## amorphous InGaZnO₄ surface with OH at an areal density of 6.9 nm⁻², Br atom (bonded to Ga of the surface; accepting an H bond from O) of reacted HBr (split into Br (on Ga) and H (on O)), surface coverage 0.86 nm⁻²
r2SCAN ΔSCF on r2SCAN+rVV10 geometries results
remark: its lab check passed, but had no case like this; one small patch, and a learned potential made the glass; the surface is metastable, as it has a lower form; other products may be lower
BE(Br 3d5/2) relative to E_vac of the surface prior to adsorption (single-line experimental calibration): 74.08 eV

## HF adsorbed on Mo(110) with an F precoverage of 7.1 nm⁻², in-plane cell area 1.12 nm²
rev-vdW-DF2 results
remark: the layer rearranges into a higher form than its reference, and a lower one may exist; an adsorbed state may be short-lived
nearest-neighbour F_ads–Mo_surf distance: 2.27 angstrom
r(F–H) within the adsorbate: 1.00 angstrom

## Ir(111) with 3.9 Cl per nm² on its terrace, etch step *IrCl2 + *Cl → IrCl3(g) (the Ir is an adatom, and takes Cl from the terrace), 1.02 nm² cell
r2SCAN+rVV10 results
remark: not checked against measurements; the open-shell product is less sure
effective activation energy Ea,eff (largest uphill climb from any state to a later one, desorption included): 4.64 eV

## WCl5 adsorbed on Ru(0001), with a quarter layer of O in hcp hollows (2×2), coverage 0.99 per nm², intact
vdW-DF2 results
shortest interfacial W-O bond, adsorbate W to substrate O: 2.04 angstrom

## titanium monoaluminide (P4/mmm, No. 123), chemical (antisite) disorder, LRO parameter 0.00, ordered = 1, random = 0
GGA-PBEsol results
root-mean-square displacement of atoms from their ideal lattice positions: 0.09 angstrom
largest principal strain against the perfect crystal at equal volume (in any cell, uncertain by up to 2 points): 2.9 %

## zinc-blende SiGe (F-43m), interstitial C, an ordered alloy, charge +1, spin 1/2, about C2v symmetry, nucleus: Si with 1 C at 1.84 Å and 3 Ge at 2.38 to 2.52 Å, 1.84 Å from the atom with the most spin, mean of 2 alike
HSE06 hybrid DFT results
remark: sensitive to the k-mesh; rough, as it's sensitive to the k-mesh; the isotropic part lacks core polarization
weakest principal silicon-29 hyperfine coupling: 32.4 MHz
intermediate-magnitude principal value of the ²⁹Si hyperfine tensor: 33.9 MHz
²⁹Si principal hyperfine coupling constant of largest magnitude: 34.9 MHz

## (111) surface of germanium with every outermost atom terminated by a single hydrogen atom, etch step (*Ge)3GeH + HF(g) + H2O(g) → (*Ge)2GeHF + *GeH + H2O(g) (HF breaking the Ge-Ge back bond, with H2O as the proton's relay), simulation cell of 1.25 nm²
RPBE//r2SCAN+rVV10 results
remark: r2SCAN+rVV10 missed its lab check on barriers
E_act (adsorbed reactants → TS): 2.49 eV
barrier height relative to the separated reactants: 2.30 eV
reverse activation energy relative to the adsorbed products: 1.42 eV

## NiCo2S4 (Fd-3m), r2SCAN structure
PBEsol + Boltzmann transport with a constant mean free path results
remark: the same calculation in r2SCAN missed its lab check
ordinary Hall coefficient for ωcτ ≪ 1 at 295 K (RH < 0 for electrons): -6.25 ×10⁻¹⁰ m³/C

## Al-substituted SrHfO₃ perovskite (2 Al replacing Hf, 1 O vacancy, 8-f.u. cell), lowest arrangement found, stress-free, space group Amm2, pseudocubic axes a ≤ b ≤ c, single domain at 0 K and fixed strain
GGA-PBEsol results
remark: not checked against measurements
effective k value along c over ±1 MV/cm: 31.0
ΔPc at 1 MV/cm: 2.66 μC cm⁻²
dielectric energy density at an applied field of 1 MV/cm in the c direction: 1.33 J/cm³

## amorphous HfO2 with 6.7 OH per nm², C atom (bonded to 3 H and C) of intact adsorbed BuNH2, coverage 0.84 per nm²
PBEsol ΔSCF on r2SCAN+rVV10 geometries results
remark: its lab check passed, but had no case like this; one small patch, and a learned potential made the glass
BE(C 1s) relative to E_vac of the surface prior to adsorption (single-line experimental calibration): 289.81 eV

## scandium trialuminide (Pm3̄m, No. 221), self-supporting film (orientation (111), thickness 4.01 nm), 17 ML thick
PBEsol on rescaled r2SCAN geometries results
remark: not checked against measurements
excess energy with respect to bulk at 0 K: 0.073 eV atom⁻¹
(E − E_bulk)/A at 0 K (A the nominal surface area): 1.39 J/m²

## bond cleavage in CHNH₂* yielding CNH₂* + H* on ε-TaN(101̄1) terminated by N atoms
rev-vdW-DF2 results
remark: not checked against measurements
reaction energy for separately adsorbed reactants and products: -0.33 eV

## (0001)-oriented β-Si₃N₄ with 6.0 NH₂ and 6.0 NH surface species per nm², band of the bend of CH bonded to two C and Hf (the 5th highest in wavenumber of 5 such; 3 modes per cell) at the reacting site after the step N-H* + HfCp(NMe2)3 → N-Hf(C5H5)(NMe2)2* + HNMe2, in-plane cell area of 1.5 nm²
rev-vdW-DF2 results
remark: such values missed their lab check in r2SCAN+rVV10; the product may have lower forms
intensity-weighted band center in the harmonic approximation: 788 cm⁻¹

## glassy Ga₂O₃, O atom (neighbours Ga at 1.83 Å (which has 4 O), Ga at 1.92 Å (3 O), Ga at 1.92 Å (5 O); 3.17 Å from the defect) at an O vacancy (charge +1; the missing O was bonded to 2 Ga; nearest metals Ga at 1.9 Å, Ga at 2.9 Å, Ga at 3.1 Å, Ga at 3.4 Å and Ga at 3.5 Å)
HSE06 on r2SCAN geometries results
remark: a learned potential made the glass; this form is never the stable one in HSE06
s-orbital spin population in the atom's PAW sphere: 0.009 electrons
atomic p spin population (PAW sphere): 0.056 electrons

## the reaction CHNH* → HCN* + H* on Al/Ir-terminated IrAl(110)
harmonic transition-state theory on r2SCAN+rVV10//rev-vdW-DF2 results
remark: the same calculation in rev-vdW-DF2 missed its lab check on barriers
decadic logarithm of the forward rate coefficient in s⁻¹ at 200 °C: -1.3
decadic logarithm of the forward rate coefficient in s⁻¹ at 300 °C: 1.3
decadic logarithm of the forward rate coefficient in s⁻¹ at 400 °C: 3.2
300 °C reverse rate constant per site at unit coverages, log10(k/s⁻¹): 0.6

## the gas-phase reaction Si2H6 → SiH4 + SiH2
PBE0-D3(BJ) results
remark: the same calculation in ωB97M-V missed its lab check
reaction enthalpy at 298 K: 246.4 kJ/mol
reaction entropy at 298 K and 1 bar: 138 J/(mol K)